DFT results

1. gas-phase dissociation Rh(MeCp)(C4H6)⁺ → Rh(MeCp) + 1,3-C4H6⁺, ligand: butadiene: ωB97M-V//ωB97X-D3(BJ) (remark: not checked against measurements) dissociation energy at 0 K 5.22 eV
2. SiO2-on-Si3N4 structure, Si atom (bonded to 3 N at 1.76 to 1.82 Å and 1 Si at 2.38 Å; 1.6 Å from the defect's centre; 6.0 Å into the amorphous Si3N4 from the interface) at an N vacancy (charge -1; 4.6 Å into the amorphous Si3N4 from the interface) in a stack: r²SCAN ΔSCF on HSE06 geometries (remark: atoms' shifts narrowly missed their lab check; one small model of the interface; the frozen core made Si's shifts 12% too large in test molecules) core-level Si 2p binding-energy shift (relative to the same atom without the defect) -1.21 eV
3. surface reaction BCl* + H* → HCl* + B* on the Ir(111) surface: harmonic transition-state theory on rev-vdW-DF2 (remark: this method missed its lab check on barriers; only an estimate, as no saddle converged) log10 of the forward rate constant in s⁻¹ (200 °C, per site at unit coverages) -6.7, log10 of the forward rate constant in s⁻¹ (300 °C, per site at unit coverages) -3.2, log10 of the forward rate constant in s⁻¹ (400 °C, per site at unit coverages) -0.8, log10 of the backward rate constant in s⁻¹ (300 °C, per site at unit coverages) 11.4
4. amorphous InGaZnO4 (cooled at 3 K/ps), O atom (bonded to 1 In and 2 Ga; 2.92 Å from the defect) at an O vacancy holding two H (charge 0; as two H on metals; the missing O was bonded to 2 In and 1 Ga; nearest metals Ga at 1.9 Å, In at 2.0 Å, In at 2.5 Å, Zn at 3.1 Å and Ga at 3.4 Å): r2SCAN (remark: not checked against measurements; a learned potential made the glass; with the core hole its sign may differ) initial-state O 1s binding-energy shift (relative to its element's mean in the defect-free film) 0.16 eV, initial-state O 1s binding-energy shift (relative to the same atom without the defect) 0.04 eV
5. an O vacancy with added N near the interface of amorphous SiO2 on amorphous InGaZnO4, 2.2 Å into the amorphous InGaZnO4 from interface 1: r2SCAN (remark: one site in one model; not checked against measurements) binding energy (positive if bound) relative to a free N atom (charge 0 before and after) 3.90 eV
6. hydroxylated monoclinic ZrO2(-111), with 4.5 bridging OH per nm², reaction [C4H9S]* + MoCl5 → Cl* + [C4H9S]MoCl4 at a full inhibitor layer of butanethiol (bound by BuSH + OH* → C4H9S* + H2O; 3.0 per nm²), 1.33 nm² cell, gas at 10 Pa: transition-state theory on HSE06-D3(BJ)//r²SCAN+rVV10 (remark: not checked against measurements; in the adsorbed product the ligand only bridges to the surface; with estimated vibrations) Arrhenius activation energy of desorption of the gaseous product (400 °C) 2.03 eV, log10 of the rate constant of desorption of the gaseous product in s⁻¹ (400 °C) 4.4
7. cubic PtAl2 (#225), bound O–vacancy pair, with the vacancy on the Pt site,: r2SCAN (remark: not checked against measurements; a lower, broken-up form of the interstitial isn't counted) log10 of the vacancies per host atom needed to trap half of the O (100 °C) -33.4, log10 of the vacancies per host atom needed to trap half of the O (400 °C) -18.8, log10 of the vacancies per host atom needed to trap half of the O (800 °C) -12.0
8. clean InP(110), N atom (in C6H18HfN3; bonded to 2 C and Hf; one of 2 alike) of the adsorbed product of the step Hf(NMe2)4 → Hf(NMe2)3* + NMe2*, surface coverage 0.68 nm⁻²: HSE06 ΔSCF on r²SCAN+rVV10 geometries (remark: its lab check passed, but had no case like this; the product may have lower forms) core-level N 1s binding energy (from the vacuum level of the adsorbate-free surface, calibrated to one measured line) 403.22 eV
9. Pt(111)/wz-Al0.67Sc0.33N(0001)/Pt(111) heterostructure under short-circuit conditions, 8 cation planes thick, ordered alloy with zigzag chains of the rarer cation, fcc Pt strained to fit the film, abrupt single-domain model, with Al in place of all the outermost cations at its top interface, at the bottom electrode: r²SCAN+rVV10 (remark: this method missed its lab check; includes any change in the interface's bonding) change in the electron barrier on polarization switching (pointing away from the electrode minus toward it) -0.44 eV, change in the electron barrier on polarization switching (pointing away from the electrode minus toward it, scaled to a thick film) -0.44 eV, effective screening length -0.018 Å
10. gas-phase dissociative electron attachment e⁻ + MoCpH(CO) → MoCp(CO) + H⁻: B2GP-PLYP-D3(BJ)//ωB97X-D3(BJ) (remark: not checked against measurements; a ground state's spin is unsure; spin-contaminated) thermochemical threshold energy at 0 K 2.18 eV
11. the gas-phase ion-pair formation e⁻ + SbH2(vinyl) → SbH2⁻ + C2H3⁺ + e⁻: B2GP-PLYP-D3(BJ)//ωB97X-D3(BJ) (remark: not checked against measurements) thermochemical threshold energy at 0 K 10.06 eV
12. oxygen vacancy (V_O) in the vicinity of the Al2O3/Al0.25Ga0.75N(0001) interface, 1.7 Å into amorphous Al2O3 from interface 2 (N face, (000-1), of Al0.25Ga0.75N), site bonded to 3 Al: HSE06 (remark: one site in one model; shallow levels aren't counted; the defect moves or rebonds away from this site; a lower structure may be missing) stable charge with the Fermi level at the VBM of Al0.25Ga0.75N 2 e, stable charge with the Fermi level at the CBM of Al0.25Ga0.75N 0.00 e
13. rock salt AlN with Ca on 33.3% of the cation sites and Ta on 16.7% of the cation sites, stress-free, one quasi-random Al24Ca16Ta8N48 cell: r²SCAN+rVV10 (remark: not checked against measurements) lattice constant a 4.483 Å
14. the reaction Ir(Me-amd)(CO)* → Ir(CO)* + Me-amd* on Al/Ir-terminated IrAl(110), Me-amd: N,N'-dimethylacetamidinate: RPBE//rev-vdW-DF2 activation barrier from the adsorbed reactant 0.45 eV
15. surface reaction PO(ads) → O(ads) + P(ads) on Co(0001): r²SCAN+rVV10//rev-vdW-DF2 (remark: the same calculation in rev-vdW-DF2 missed its lab check) activation barrier from the adsorbed reactant 0.45 eV
16. tetragonal Ti2N (#136), ruthenium at the titanium position (RuTi): r2SCAN magnetic moment of Ru 0.0 μB, relaxation volume -2.1 Å³, shortest Ru-N distance 2.04 Å
17. wurtzite Ga0.75Sc0.25N doped with 8.33% Al on the cation sites, fully relaxed, one Ga32Sc12Al4N48 SQS, uniform switching through the layered hexagonal (P6_3/mmc) structure: PBEsol (remark: not checked against measurements) switching barrier 231.8 meV per formula unit, energy of the reversed state relative to the start, with the dopants left in place 0.1 meV per formula unit
18. O dangling bond backed by one Hf near the amorphous HfO2/monolayer MoS2 interface, 2.0 Å into the amorphous HfO2 from interface 1, Fermi level at the VBM of monolayer MoS2, against H2 molecules: HSE06+D3(BJ) (remark: one site in one model; not checked against measurements) formation energy from the H-passivated site (charge +1) 2.13 eV, formation energy from the H-passivated site (charge 0) 3.06 eV, formation energy from the H-passivated site (charge -1) 3.90 eV
19. neutral Be atom interacting with a neutral Pb atom in vacuum, minimum-energy electronic state among those found: scalar-relativistic r²SCAN energy of the next electron configuration found above the lowest (2.2 Å apart) 0.85 eV
20. clean C54-TiSi2(001), Si atom (in C8H21N2Si; bonded to H and 2 N, and to Si of the surface) of reacted SiH2(NHtBu)2 (split into C8H21N2Si (on Si and Ti) and H (on Si)), surface coverage 0.64 nm⁻²: r²SCAN on r²SCAN+rVV10 geometries (remark: the thin slab distorts; the surface is metastable, as it has a lower form; other products may be lower) Bader charge of Si (ground state) 1.92 e, Bader charge of Si (with the core hole, counting its charge) 1.20 e, adsorbate's gain of Bader electrons with the core hole (which overstates the charge transfer) 1.08
21. a (110) superlattice of rutile TiO2 and SiO2, 1 and 1 cation planes in turn, stress-free, space group Pmm2: HSE06 on r²SCAN+rVV10 geometries (remark: not checked against measurements) calculated band gap 3.03 eV
22. amorphous indium gallium zinc oxide with an atomic ratio of In:Ga:Zn = 10:1:1, O atom (bonded to 2 In and 1 Zn; 3.72 Å from the defect) at interstitial H (charge -1; as a hydroxyl; nearest metals Zn at 2.3 Å, Ga at 2.4 Å, In at 2.6 Å, In at 2.6 Å and In at 2.9 Å): r2SCAN (remark: not checked against measurements; a learned potential made the glass; it may ionize in a larger cell; metals trap two of the electrons, and in HSE06 such forms are almost never as stable as charge +1; includes a lasting rearrangement of the glass; without the cell's charged background, about 0.2 eV higher per unit of positive charge; with the core hole its sign may differ) initial-state O 1s binding-energy shift (relative to its element's mean in the defect-free film) -0.58 eV, initial-state O 1s binding-energy shift (relative to the same atom without the defect) 0.11 eV
23. the reaction Ru(Me-amd)* + O* → Ru* + CH3NC(CH3)(O)NCH3* on Ru(10-15), Me-amd: N,N'-dimethylacetamidinate: rev-vdW-DF2 (remark: this method missed its lab check; the saddle has no imaginary mode on a rigid slab; the saddle is only one stage's, and another may be higher; the barrier may be too low, as DFT didn't follow the whole path; DFT didn't follow the whole path) activation barrier from the separately adsorbed reactants 2.52 eV
24. dissociation of SiH2Cl2* into SiH2Cl* and Cl* on the Si-terminated CoSi2(111) surface precovered with 16.1 Si atoms/nm², periodic surface cell of 1.12 square nanometres: optB88-vdW//rev-vdW-DF2 (remark: the same calculation in rev-vdW-DF2 missed its lab check on clean surfaces' barriers; the clean surface was searched harder than the layer; it binds differently on the clean surface) energy of the transition state less that on the clean surface, both relative to the gas -0.13 eV